Simulation summary

r2SCAN with spin–orbit coupling gives C5H10BrN3O (P-1) a SOC-corrected r2SCAN band gap of 2.78 eV. DFT (r2SCAN) gives TaBa3Li2O6 (P-3m1, No. 164) a (ρλ)_max (worst transport axis) of 313 ×10⁻¹⁶ Ω m² and a spin polarization of the current of 39 %. r2SCAN+rVV10 predicts that AuCsBr4 (C2/c, No. 15) has an energy above the ground-state hull of 0.0 meV/atom, a cohesive energy of 2.63 eV per atom, a crystallographic density Dx of 5.12 g/cm3 and a formation energy with SOC of -0.883 eV per atom. DFT (r2SCAN) predicts that SnCu2Ca (P63/mmc, No. 194) has a nearest-neighbour Cu–Sn distance of 2.59 Å and a nearest-neighbour Ca–Cu distance of 2.99 Å. DFT (r2SCAN) gives Ba6Y2W3O18 (R-3m) a me* (∥ ab) of 1.2 m0. r2SCAN+rVV10 predicts that SnCs2AsH (P21/m, No. 11) has a number of electrons in occupied 5p states per Cs atom of 5.9, a normalized first moment of the occupied Cs 5p projected density of states about the VBM of -9.76 eV, a number of electrons in occupied 5s states per Sn atom of 1.6, a normalized first moment of the occupied Sn 5s projected density of states about the VBM of -6.77 eV, a number of electrons in occupied 5p states per Sn atom of 2.6 and a number of electrons in occupied 4s states per As atom of 1.7. DFT (r2SCAN) predicts that ZnPt4Ni3 (I4/mmm, No. 139) has an atomic volume of 13.4 Å³ per atom. r2SCAN shifted to the HSE06 gap gives AcSr2NaF8 (Pmmm, No. 47) a threshold energy for direct absorption of 1 per micrometer of 8.46 eV, a calculated absorption onset energy minus bandgap of 0.60 eV, a threshold energy for direct absorption of 10 per micrometer of 9.45 eV, a 589 nm absorption coefficient due to k-conserving transitions of 0.00 per μm and a maximum theoretical PV efficiency for a 0.5-micrometer-thick absorber (direct absorption only) of 0.0 %. DFT (r2SCAN) gives TiBaSeS2 (C2221, No. 20) a density of states at the Fermi level of 0.012 per eV per atom. DFT (r2SCAN) gives Ni12GeB5 (Immm) a volume-specific absorption cross-section σ_abs/V of a small sphere in H₂O (400–700 nm) of 19 μm²/μm³ and a volume-specific absorption cross-section σ_abs/V of a small sphere in H₂O (700–1350 nm) of 4.6 μm²/μm³. r2SCAN with spin–orbit coupling predicts that ThCs2Br4Cl2 (C2/m, No. 12) has a VB spin splitting of 0.00 meV, a spin-splitting coefficient αVB of 0.00 eV Å, a spin splitting ΔCB of 0.00 meV and a spin-splitting coefficient α for conduction electrons of 0.00 eV Å. r2SCAN+U shifted to the HSE06 gap gives Li2Ni5O10 (C2/m) a long-wavelength refractive index of 2.56, a high-frequency dielectric constant of 6.53, a n at 589 nm of 2.82, a zero-frequency electronic birefringence Δn(0) of 0.547, a birefringence at a wavelength of 589 nm of 0.682 and a threshold energy for direct absorption of 1 per micrometer of 2.42 eV.